Ru2NiAl2 (space group I4mm) by DFT (PBEsol) -> cell volume per atom 13 Å^3/atom
Ac₂FeN₃ (space group #71), ruthenium dopant on an iron site, 1-in-6 replacement by HISS -> calculated widest gap in the density of states around E_F 1.014 eV, calculated electronic gap between occupied and empty levels 1.014 eV, net spin magnetization integrated over the cell 2 μ_B, largest atomic spin magnetic moment 2.787 μ_B
alpha-quartz SiO₂ (space group #154), selenium dopant on a silicon site, 1-in-9 replacement by DFT (PBEsol) -> c 5.248 Å, ⟨d⟩ from the doped site to its 4 NNs 1.838 Å, relative change in mean atomic volume 4.378 %
La₆CoZn₂ (space group #189), gallium dopant on a zinc site, 1-in-6 replacement by HSE06 hybrid DFT -> electronic DOS in a window of about ±0.4 eV centered on the Fermi energy 0.963 states/eV per atom
spinel Mg₂VO₄ by BEEF-vdW -> calculated E_g 0.0 eV
Nb₃Ir (space group #223), lead dopant on an iridium site, 1-in-8 replacement by vdW-DF3-opt2 -> substitutional energy 2.4 eV
La2AlSi (space group P21/m), (100) surface, 5.8 Å film by r2SCAN meta-GGA -> electronic DOS in a window of about ±0.2 eV centered on the Fermi energy 1.268 states/eV per atom
ordered Mg₀.₂₅Cd₀.₇₅Se₀.₂₅Te₀.₇₅ (space group #25), neutral vacant cadmium site (site 2 of 3), supercell size: 32 atoms by r2SCAN meta-GGA -> average outward relaxation of the first-neighbor shell around the defect -0.127 Å, max. displacement of host atoms 0.250 Å
BeHg₅Te₆ (space group #8), (010) facet, d_slab = 13.5 Å by HSE06 hybrid DFT -> calculated direct band gap 1.229 eV
Ti2W (space group I4/mmm) by r2SCAN meta-GGA -> electronic DOS in a window of about ±0.4 eV centered on the Fermi energy 1.457 states/eV per atom
Cd₂SnS₂Se (space group #156) by DFT (PBEsol) (remark: without LO-TO splitting) -> maximum zone-center phonon frequency (no LO-TO splitting) 239 cm^-1
TaTi₄Nb₄ (space group #42) by r2SCAN+D3(BJ) -> electronic DOS in a window of about ±0.4 eV centered on the Fermi energy 1.472 states/eV per atom, ΔH_mix relative to Ta₅Nb₄ (Fmmm) and Ti₅Nb₄ (Fmmm) 12.98 meV/atom
ordered GeSe₀.₇₅Te₀.₂₅ (space group #11), 2D form, 2 layers thick by rev-vdW-DF2 -> calculated direct band gap 0.858 eV
Co₅Pd (space group #164), (101̄0) facet, d_slab = 4.4 Å by DFT (PBEsol) -> workfunction 4.8 eV
ordered ZrSe₀.₅Te₁.₅ (space group #164), 2D form, number of layers: 1 by HISS -> VBM depth below vacuum 5.3 eV
CoFe (space group #221), (110) facet, d_slab = 4.0 Å by r2SCAN meta-GGA -> net magnetization 2.4 Bohr magnetons per atom